{"formula": "InSb₃STe₅", "sg": "Cm, monoclinic", "xc": "r2SCAN+rVV10", "remark": "doubtful", "harmonic average of the effective mass of holes over crystal directions [m₀]": 0.253}
{"formula": "monoclinic CaGe₂O₅", "case": "under 12 GPa", "xc": "PBEsol", "harmonic average of the effective mass of holes over crystal directions [m₀]": 2.629, "median energy of optical excitations [eV]": 10.13}
{"formula": "KTl3I4", "sg": "Cmmm", "xc": "PBEsol", "remark": "doubtful", "harmonic average of the effective mass of holes over crystal directions [m₀]": 0.311}
{"formula": "Ge₃Cl₂Br₄", "sg": "P3̄m1, trigonal", "xc": "GLLB-SC", "remark": "doubtful", "harmonic average of the effective mass of holes over crystal directions [m₀]": 3.665}